Calculated properties

formula, method, remark, thermochemical threshold at 0 K [eV]
the gas-phase dissociative electron attachment e⁻ + AlCl2(SH) → AlCl(SH) + Cl⁻, ωB97M-V//ωB97X-D3(BJ), not checked against measurements, 1.45
gas-phase dissociative ionization e⁻ + IrCp(NMe3) → IrCp⁺ + NMe3 + 2 e⁻, B2GP-PLYP-D3(BJ)//ωB97X-D3(BJ), not checked against measurements, 8.27
gas-phase ion-pair formation e⁻ + ZrEtCl2 → ZrCl2⁻ + C2H5⁺ + e⁻, ωB97M-V//ωB97X-D3(BJ), not checked against measurements, 9.44
the gas-phase dissociative electron attachment e⁻ + Sn(OtBu)3 → Sn(OtBu)2 + OtBu⁻, B2GP-PLYP-D3(BJ)//ωB97X-D3(BJ), not checked against measurements, -0.36
gas-phase dissociative electron attachment e⁻ + YH(vinyl)2 → YH(vinyl)⁻ + C2H3, ωB97M-V//ωB97X-D3(BJ), not checked against measurements, 2.91
dissociative electron attachment to gas-phase Ti(SH) giving Ti⁻ + SH, B2GP-PLYP-D3(BJ)//ωB97X-D3(BJ), not checked against measurements, 3.15
I atom elimination from SiFClI upon gas-phase electron capture to leave the SiFCl⁻ anion, B2GP-PLYP-D3(BJ)//ωB97X-D3(BJ), not checked against measurements, 0.59
SiF2Cl + H⁺ + 2e⁻ channel in the electron ionization of gas-phase SiHF2Cl, B2GP-PLYP-D3(BJ)//ωB97X-D3(BJ), not checked against measurements, 17.62